DFT-PBEsol predicts that Ac4Se3SBr4 (I-42m) has a transverse elastic wave velocity in the polycrystal of 1.508 km/s, a Debye temperature ΘD from the average sound velocity of 158.6 K and a harmonic mean of the directional hole effective masses of 0.717 mₑ.

DFT-PBEsol predicts that In2AlGaTeSe3 (Cm) has a transverse elastic wave velocity in the polycrystal of 1.689 km/s and a Debye temperature ΘD from the average sound velocity of 186.4 K.

SevenNet-l3i5 (machine-learned potential) gives Co3FeGa6Ru2 (No. 12) a transverse elastic wave velocity in the polycrystal of 2.239 km/s and a Debye temperature ΘD from the average sound velocity of 320.3 K.

DFT (LDA) gives ordered LaSb0.75As0.25 (No. 221) a transverse elastic wave velocity in the polycrystal of 2.313 km/s and a Debye temperature ΘD from the average sound velocity of 242.3 K.

DFT (LDA) predicts that ordered SrSe0.25Te0.75 (No. 65) has a transverse elastic wave velocity in the polycrystal of 2.236 km/s and a Debye temperature ΘD from the average sound velocity of 229.8 K.

DFT-PBEsol gives Al2AsGaP2 (No. 119) a transverse elastic wave velocity in the polycrystal of 3.648 km/s and a Debye temperature ΘD from the average sound velocity of 436.8 K.

DFT-PBEsol gives Cd2HgSTe3Zn (No. 38) a transverse elastic wave velocity in the polycrystal of 1.571 km/s and a Debye temperature ΘD from the average sound velocity of 168.8 K.

PET-OMat-S (machine-learned potential) gives Cu3NiP6Pd2 (No. 148) a transverse elastic wave velocity in the polycrystal of 2.076 km/s and a Debye temperature ΘD from the average sound velocity of 286.0 K.